## Bi2 Li1 Na1 S4 (space group #10)
GGA-PBEsol results
static permittivity: 116.4

## ferroelectric lithium tantalate (space group #161)
GGA-PBEsol results
static permittivity: 40.5
measured: static permittivity 41

## cubic BaZrO3 (space group Pm-3m), -3% biaxial strain in the (110) plane
r²SCAN results
static permittivity: 59.5
measured: unstrained BaZrO3 (Pm-3m): static permittivity 43 (ceramic, at 1 MHz)

## cesium silver bismuth bromide double perovskite, at 1.5 GPa
GGA-PBEsol results
static permittivity: 13.3